monoclinic (P21/c) Hf0.5Zr0.5O2 with La on 12.5% and Ti on 6.25% of cation sites and compensating vacancies on 3.12% of O sites, zero external stress, random alloy modelled by one Hf13Zr13La4Ti2O62 SQS by r2SCAN+rVV10 → mean Born effective charge of La 4.31 e, mean Born effective charge of Hf 5.20 e, mean Born effective charge of Zr 5.23 e, mean Born effective charge of Ti 5.07 e, mean Born effective charge of O -2.63 e